Formula & Theory & Closest atomic contact across the interface [Å] & Interfacial dipole energy [eV] \\
\hline
β-TeO3(0001) with a C40 TaGe2(0001) overlayer & r2SCAN+rVV10 & 1.81 & -3.39 \\